First-principles data

MgSiAs2O8 (#38) (uniaxially strained by +2% along [010], zero transverse strain) was studied in DFT (LDA), where its theoretical smallest direct gap equals 2.143 eV.
Within DFT-PBE, wurtzite BN (ε_biax = -1% in the (10-10) plane) is found to have an energy relative to the unstrained cell of 3.899 meV/atom and a mean in-plane stress, positive in tension of -10.54 GPa.
InAl4Sb5 (R3m) was studied in MACE-MPA-0 (machine-learned potential) (remark: without LO-TO splitting), where its top optical phonon equals 289 cm⁻¹.
Within DFT-PBE, TiNbN2Br2 (#187) is found to have a density of states within about 0.2 eV of the Fermi level of 0.406 states/eV per atom.
ZnSiAsSb (#160) (ε_biax = -1% in the (0001) plane) was studied in SevenNet-l3i5 (machine-learned potential), where its energy relative to the unstrained cell equals 1.065 meV/atom and its mean in-plane stress, positive in tension equals -0.685 GPa.
Within DFT-r2SCAN, H12CuSnN2O6 (#2) (remark: doubtful: it includes the strain energy of another functional's geometry) is found to have an energy of formation of -0.88 eV per atom.
Within PBE+D3(BJ), ZnMg2O3 (#164) (ε_biax = +2.4% in the (0001) plane) is found to have a mean electronic relative permittivity of 3.734, a long-wavelength refractive index (mean over directions) of 1.932 and a birefringence (extraordinary less ordinary index) of -0.039.
InGaPAs (P3m1) was studied in TPSS, where its volume equals 24.8 Å³ per atom.